{"formula": "GaAs", "case": "complex formed by Ga-site Be and a Ga-on-As antisite defect (Be_Ga–Ga_As), charge state -1", "xc": "r2SCAN", "remark": "such values missed their lab check; one k-point can split like atoms by about 0.3 eV", "initial-state As 3d BE shift vs. the perfect crystal (avg. of 3 atoms, 2.9 Å from defect center) [eV]": -0.31, "initial-state As 3d BE shift vs. the perfect crystal (avg. of 3 atoms, 4.3 Å from defect center) [eV]": -0.31, "initial-state As 3d BE shift vs. the perfect crystal (avg. of 2 atoms, 5.1 Å from defect center) [eV]": -0.23, "As 3d initial-state CLS (binding-energy scale, perfect-crystal reference) of one atom at a distance of 5.2 Å from the defect centre [eV]": -0.25}